Computed values

| Formula | System | Method | Solute-to-nearest-Ru distance for the Y solute [Å] | Atoms-in-molecules (AIM) charge of the Y solute atom [e] | Site volume of the Y solute from Voronoi tessellation [Å^3] |
|---|---|---|---|---|---|
| Y-doped (10-11)[1-210] symmetric tilt GB in hcp Ru | most stable site, one solute atom per 0.66 nm² | r²SCAN | 2.69 | 1.50 | 15.6 |